| Compound | Space group | Method | Formation energy from the elements [eV atom⁻¹] |
|---|---|---|---|
| CrRh2Ir5 | I4/mmm | DFT (r2SCAN) | -0.13 |